Within SevenNet-l3i5 (machine-learned potential), the (001) tetragonal WSi2 surface (I4/mmm) (3.9 Å thin film) is found to have a surface energy per unit area of 1.20 J/m2. Within DFT (PBE), the (11-20) BiNaSeTe surface (R3m) (4.4 Å thin film) is found to have a valence band maximum below the vacuum level of 4.84 eV. the (010) NbTaAsP surface (Imm2) (10.2 Å thin film) was studied in r2SCAN+SOC (remark: doubtful: it includes the strain energy of another functional's geometry), where its surface energy per unit area equals 2.67 J/m2. Within DFT (PBEsol), a neutral Sc vacancy (site 1 of 2) in Sc2InAlO6 (R3) (40-atom cell) is found to have an average outward displacement of the defect's nearest neighbors of 0.193 Å and a maximum displacement of a host atom from its unrelaxed position of 0.403 Å. A neutral Al vacancy in AuAlO2 (R-3m) (28-atom cell) was studied in DFT (PBEsol), where its DOS within ~0.4 eV of EF equals 0.269 states/eV per atom. Within vdW-DF-cx, the (010) VTaO5 surface (P21/m) (9.3 Å thin film) (remark: doubtful: it includes the strain energy of another functional's geometry) is found to have a surface energy per unit area of 0.90 J/m2. When bulk TiGe2 (Fddd) is measured, the band gap is 0 eV (metallic, no gap). the (001) C54 TiGe2 surface (10.9 Å thin film) was studied in DFT-LDA, where its computed Eg equals 0.00 eV. As measured, Ta2O5 (phase not stated) has an electron affinity of 3.3 eV. Within HSE06@PBE, the (010) Ta2O5 surface (Pmmn) (19.5 Å thin film) is found to have a CBM depth below vacuum of 4.02 eV. The (100) surface of LiInO2 (I41/amd) (6.5 Å film) was studied in PBE+rVV10L, where its CBM depth below vacuum equals 3.61 eV. MnLi2Na4Cl8 (I4/mmm) was studied in MACE-MPA-0 (machine-learned potential), where its volume per atom equals 22.6 Å^3/atom. A neutral vacancy on the O sublattice (VO) (next to 2 Sn) in SnZrBa2O6 (P4/mmm) (30-atom supercell, referenced to the pure elements) was studied in r2SCAN meta-GGA, where its E_form equals 4.99 eV. Within rev-vdW-DF2, a neutral W vacancy in TaWS3Te (P3m1) (24-atom cell, from the pure elements) is found to have an E_form of 3.07 eV. Within r2SCAN+D3(BJ), a two-dimensional (2D) nanosheet of Pt2Sn2S7Se (Cm) (2 monolayers) (remark: doubtful) is found to have a CBM depth below vacuum of 5.05 eV. Within DFT (PBE), the (110) TiGeSi surface (F222) (4.2 Å thin film) is found to have a DOS within ~0.2 eV of EF of 0.471 states/eV per atom. Within DFT (PBEsol), the (010) SnSi3 surface (Fmm2) (H-passivated thin film, t = 19.2 Å) is found to have a computed Eg of 0.32 eV. Within DFT (PBEsol), CrFe2Al (Fm-3m) is found to have a formation energy from the elements of -0.18 eV atom⁻¹. the (110) ZrHfN2 surface (P4/mmm) (6.8 Å thin film) was studied in DFT (PBEsol), where its DOS within ~0.2 eV of EF equals 0.348 states/eV per atom. Within DFT (PBEsol), the (100) surface of SrCu2Sb2 (P4/nmm) (4.5 Å film) is found to have an E_vac − EF of 3.89 eV. Within PW91, HfTiSi2 (P21/m) is found to have a DOS within ~0.2 eV of EF of 0.271 states/eV per atom. Within HSE06@PBE, a two-dimensional (2D) nanosheet of W2S3Se (Cm) (2 monolayers) (remark: doubtful) is found to have a CBM depth below vacuum of 3.41 eV. Neutral antisite Sb on the Se sublattice (SbSe) (next to 3 Bi and 3 Sb) in BiSb3Se3Te3 (Cm) (30 atoms per supercell) was studied in r2SCAN+D4 (remark: doubtful: the moment doesn't fit the electron count, so bands are partly filled on this k-mesh), where its net magnetic moment of the simulation cell (spin only) equals 0.756 μ_B and its maximum local spin moment equals 0.061 μ_B. Within BLYP, MoRe3S5Se3 (Pm) (remark: doubtful: it includes the strain energy of another functional's geometry) is found to have a formation energy from the elements of -0.27 eV atom⁻¹. Co2Fe3Mn3 (P-4m2) was studied in MACE-MPA-0 (machine-learned potential), where its bulk modulus B0 equals 136 GPa. Within PET-OMAD-S (machine-learned potential), the (11-20) MoNbN2 surface (P-6m2) (8.9 Å thin film) is found to have a surface energy per unit area of 1.89 J/m2. Within HSE06 hybrid DFT, the (010) surface of Si2N2O (Cmc21) (11.1 Å film) is found to have a computed Eg of 4.47 eV. Within DFT (PBEsol), the (11-20) NbTiCN surface (R3m) (7.7 Å thin film) is found to have an avg. NN distance rNN of 2.060 Å, a slab thickness between the outermost nuclei of 6.170 Å and a shortest interatomic distance of 1.970 Å. Within SevenNet-0 (machine-learned potential), neutral antisite Y on the Sc sublattice (YSc) (site 1 of 2) in Sc3Y2N5 (C2/m) (30-atom supercell, referenced to the pure elements) is found to have an E_form of 0.57 eV. the (010) ZrHfO4 surface (Pmmn) (7.2 Å thin film) was studied in DFT (PBEsol), where its valence band maximum below the vacuum level equals 5.88 eV. Within DFT (PBE), S substituting for Br in PbFBr (P4/nmm) (1 in 8) is found to have a net magnetic moment of the simulation cell (spin only) of 0.999 μ_B and a maximum local spin moment of 0.388 μ_B. Within GLLB-SC, CdI2-type MgI2 is found to have an electron effective mass of 0.49 m0. Ni2Fe3 (C2/m) was studied in AM05 (remark: doubtful: it includes the strain energy of another functional's geometry), where its formation energy from the elements equals 0.03 eV atom⁻¹. Within HSE06 hybrid DFT, a two-dimensional (2D) nanosheet of GaIn3Se3S is found to have a CBM depth below vacuum of 4.17 eV.